compound	symmetry	case	functional	remark	electron affinity (EA) [eV]	observed
Mo2SSeTe2	Cm	ultrathin sheet, 1L	r2SCAN	doubtful	3.84	-
(0 1 0)-oriented Pb3Zn2S5 surface	C2/m	film thickness 4.1 Å	HSEsol+SOC	-	3.70	-
Ga3AlSeTe5	Cm	(010) surface, 4.1 Å film	GAM	-	3.72	-
(1 1 0)-oriented CuZnAs surface	F-43m	film thickness 4.1 Å	PBEsol	-	3.61	-
(0 1 0)-oriented RbSr2TaO5 surface	Immm	film thickness 6.2 Å	HSE03+SOC	-	2.26	-
SnGeSe2	P2_1/m	ultrathin sheet, 1L	TM	-	3.39	-
TiSnS3Se	Cm	ultrathin sheet, 1L	GAM	doubtful	6.16	-
ZnMoO4	C2/c	ultrathin sheet, 1L	HISS	-	4.31	-
(11-20)-oriented InGa2B2P5 surface	R3m	film thickness 7.3 Å	mBEEF	-	4.50	-
RhSbSe4	C2/m	ultrathin sheet, N = 4 layers	LDA	-	5.05	-
(1 1 0)-oriented KF surface	Pm-3m	film thickness 13.5 Å	PBEsol	-	0.69	-
(0 1 0)-oriented Pb6Se5Te surface	C2/m	film thickness 13.1 Å	revTPSS	-	3.60	-
(0 0 1)-oriented rock-salt KBr surface	Fm-3m	film thickness 16.4 Å	WC	-	1.58	KBr (Fm-3m): electron affinity = 0.8 eV
Si2Se	Cmcm	sheet, 2 layers	rVV10	-	4.68	-
Bi3SbS6	-	(110) slab, thickness t ≈ 8 Å (ordered-cell indices)	HSE06	-	4.21	-
(1 0 1)-oriented Zn2GeTe4 surface	I-42m	film thickness 21.3 Å	HSEsol	-	4.21	-
SbTeBr	P3m1	sheet, 1 layer	HSE12	doubtful	4.73	-
(1 1 0)-oriented half-Heusler ZrPdGe surface	F-43m	film thickness 10.8 Å	HSE06	-	3.84	-
(1 0 0)-oriented SnHg3Se4 surface	I-42m	film thickness 12.5 Å	HSE06	-	4.10	-
Cs2PbSbH	P21/m	(010) surface, 11.6 Å film	HISS	-	2.72	-
CoCl3	R-3	ultrathin sheet, N = 2 layers	MVS	-	5.71	-
CaZnSn	Pnma	(001) surface, 4.0 Å film	PBEsol	-	2.65	-
(0 1 0)-oriented Ag2SiTe3 surface	Cc	film thickness 13.3 Å	HISS+SOC	-	4.48	-
(1 1 0)-oriented Al2Se3 surface	Imm2	film thickness 18.1 Å	BLYP	-	3.63	-
Sn3Ge2Se10	C2/m	ultrathin sheet, N = 2 layers	HSE06+D3(BJ)	-	5.45	-
(0 0 1)-oriented MgHgO2 surface	C2/c	film thickness 5.3 Å	PBEsol	-	3.42	-
(11-20)-oriented LiRaFeF6 surface	P312	film thickness 5.3 Å	r2SCAN	-	4.36	-
(11-20)-oriented BiGaO3 surface	R-3	film thickness 7.8 Å	PBEsol	-	3.41	-
(0 1 0)-oriented In2PAs surface	Pmn2_1	film thickness 17.0 Å	MGGAC	-	3.94	-
Sr3CaS4	P4/mmm	(110) surface, 8.8 Å film	r2SCAN+D3(BJ)-ATM	-	1.77	-
(0 1 0)-oriented Al2O3 surface	C2/c	film thickness 8.6 Å	optB86b-vdW	-	3.68	Al2O3 (amorphous): electron affinity = 3 eV
(1 0 0)-oriented Zn5S3Se2 surface	Imm2	film thickness 5.8 Å	PBEsol	-	3.72	-